Simulation summary

Compound  System  Functional  Remark  Initial-state Zn 1s binding-energy shift (relative to its element's mean in the defect-free film) [eV]  Initial-state Zn 1s binding-energy shift (relative to the same atom without the defect) [eV]
non-crystalline In-Zn oxide of metal composition In:Zn = 1:2  Zn atom (neighbours O at 1.98, 2.01 and 2.13 Å; H at 1.66 Å; nearest metal In at 2.72 Å; 1.66 Å from the defect) at an O vacancy with one H 2.5 Å away (charge -1; as H on metal; the missing O was bonded to 1 In and 3 Zn; the metals nearest to the vacant site are In at 1.6 Å, Zn at 1.8 Å, Zn at 1.8 Å, Zn at 2.1 Å and In at 3.4 Å)  r2SCAN meta-GGA  not checked against measurements; a learned potential made the glass; it may ionize in a larger cell; metals trap two of the electrons, and in HSE06 such forms are almost never as stable as charge +1; without the cell's charged background, about 0.2 eV higher per unit of positive charge; with the core hole its sign may differ  0.76  0.63